{"formula": "Cl interstitial defect in a low-density amorphous InGaZnO4 network (4.75 g cm⁻³)", "case": "at a site where it relaxes in charge state -1 to a chloride ion with one Cl–Zn bond of 2.28 Å and two Cl–In bonds of 2.83 and 2.98 Å, Fermi level at the CBM, relative to ½Cl2", "xc": "DD-PBE0", "remark": "a learned potential made the glass; not checked against measurements; one site in one model", "E_f (q = -1) [eV]": -2.59}
{"formula": "atomic O on CO-precovered Ru(10-15) (8.9 CO/nm²)", "case": "slab cell with a surface area of 1.35 nm²", "xc": "r2SCAN+rVV10//rev-vdW-DF2", "remark": "the same calculation in rev-vdW-DF2 missed its lab check on clean surfaces; the layer rearranges into a higher form than its reference, and a lower one may exist; the search may have missed a lower arrangement of the layer", "ΔE_f [H2O(g)/H2(g) reference] [eV]": 0.09, "shift in adsorption energy vs. the clean surface (positive if weaker) [eV]": 0.91}